## Al2TeSe [P-6m2], in the Ga2TeSe lattice
HSEsol results
computed smallest direct gap: 1.699 eV